First-principles data

Calculations on a neutral H interstitial defect in Hf$_2$Ti$_3$C$_2$N$_3$ [R$\bar{3}$m] (40-atom cell) with r2SCAN yield a N(E) within ~0.4 eV of E$_F$ of 0.312 states/eV per atom.

Calculations on a neutral Si vacancy in AuYSi [P$\bar{6}$m2] (36-atom cell) with MS1 yield a N(E) within ~0.4 eV of E$_F$ of 0.510 states/eV per atom.

With r2SCAN, we obtain for a Cl atom occupying a B lattice site (site 2 of 2) in beta-MoB$_2$ [R$\bar{3}$m] (1 in 16) a N(E) within ~0.4 eV of E$_F$ of 0.273 states/eV per atom.

With r2SCAN+SOC, we obtain for a neutral H interstitial defect in Al$_2$ZnPtY [I4mm] (25-atom cell) a N(E) within ~0.4 eV of E$_F$ of 0.431 states/eV per atom.

Calculations on a Ta atom occupying a Sn lattice site in D019 SnTi$_3$ (1 in 6) with LDA yield a N(E) within ~0.4 eV of E$_F$ of 1.277 states/eV per atom.

Calculations on a neutral In vacancy (8-fold site) in Y3In4 [R-3] (28-atom cell) with HSE06 yield a N(E) within ~0.4 eV of E$_F$ of 0.546 states/eV per atom.

Calculations on a Mo atom occupying a W lattice site in RuMn$_4$W [F$\bar{4}$3m] (1 in 4) with r2SCAN (remark: doubtful: the average over energy may be far from the value at the Fermi level itself, and can even change the other way) yield a N(E) within ~0.4 eV of E$_F$ of 1.184 states/eV per atom.

With r2SCAN, we obtain for a Ga atom occupying a Si lattice site (site 4 of 5) in MoSi$_5$C$_6$ [P3m1] (1 in 20) a N(E) within ~0.4 eV of E$_F$ of 0.192 states/eV per atom.